| formula | system | method | remark | (1+/0) charge transition level below the CBM [eV] | (0/1-) charge transition level below the CBM [eV] | (1+/1-) charge transition level above the VBM [eV] | (1+/0) charge transition level above the VBM [eV] | (0/1-) charge transition level above the VBM [eV] |
|---|---|---|---|---|---|---|---|---|
| N on O's site in amorphous InGaZnO4 (cooled at 3 K/ps) | at an O site originally bonded to Zn at 1.99 Å, In at 2.03 Å, In at 2.05 Å | HSE06 (relaxed in HSE06) | a learned potential made the glass; not checked against measurements, and a related check on crystals missed; one site in one model | 1.15 | 0.87 | 1.77 | 1.63 | 1.91 |